Calculated properties

crystal & space group & case & theory & remark & result \\
\hline
TiSi3C4 & #115 & - & DFT-PBEsol & without LO-TO splitting & maximum zone-center phonon frequency (no LO-TO splitting) 854 cm^-1 \\
Lu2NiZn & #38 & - & rev-vdW-DF2 & - & formation energy -0.4 eV atom⁻¹ \\
Al4NP2Sb & P-4m2 & -1.6% biaxial strain in the (110) plane & DFT-HSE06 & - & volume per atom 19 Å³ per atom \\
Nb2Pb & #139 & - & PBEsol+SOC & - & frequency of the lowest Γ-point optical mode (negative values denote imaginary frequencies) 137.2 cm^-1 \\
Sr3CaS4 & #221 & - & SG4 & - & volume per atom 26 Å³ per atom \\
Mo4Ni3 & #191 & - & DFT-PBEsol & - & density of states within about 0.2 eV of the Fermi energy 1.125 states/eV per atom; G_Hill 104.3 GPa; VRH Young's modulus 277.4 GPa; elastic stiffness c11 408.9 GPa; elastic stiffness c12 246.1 GPa; elastic stiffness c13 146.2 GPa \\
Ga3PSb2 & #156 & - & DFT-HSE06 & - & density of states within about 0.2 eV of the Fermi energy 0.016 states/eV per atom \\
Al5PAsSb3 & Imm2 & at 1 GPa & SCAN & - & volume per atom 26 Å³ per atom \\
NaGeP & #160 & - & DFT-PBEsol & without LO-TO splitting & maximum zone-center phonon frequency (no LO-TO splitting) 364 cm^-1 \\
Ti5MoAl2C4 & #164 & - & AM05 & - & density of states within about 0.4 eV of the Fermi energy 0.349 states/eV per atom \\
PdGaSn & F-43m & - & PET-OMAD-S (machine-learned potential) & - & volume per atom 20 Å³ per atom \\
TiV2Ga3 & #65 & +2.4% uniaxial strain along [010], other dimensions held & PET-OMAD-S (machine-learned potential) & - & frequency of the lowest Γ-point optical mode (negative values denote imaginary frequencies) 158.9 cm^-1 \\
SnGe2Si5 & #25 & - & WC & - & computed direct band gap 0.311 eV \\
Hf2Ti3Mn & #166 & - & DFT-PBEsol & - & density of states within about 0.2 eV of the Fermi energy 1.321 states/eV per atom; G_Hill 44.46 GPa; VRH Young's modulus 120.0 GPa; elastic stiffness c11 198.9 GPa; elastic stiffness c12 95.77 GPa; elastic stiffness c13 97.37 GPa \\
Y2ScSi6 & #191 & - & LDA (VWN) & - & computed E_gap 0.0 eV \\
Ti4Al3 & #139 & - & DFT-PBEsol & - & frequency of the lowest Γ-point optical mode (negative values denote imaginary frequencies) 68.52 cm^-1; phonon-limited in-plane resistivity ρ_ab at room temperature 65.26 μΩ-cm; phonon resistivity ρ_ph parallel to c at room temperature 80.21 μΩ-cm; total EPC strength λ 1.049; mean free path of electrons at room temperature 2.126 nm \\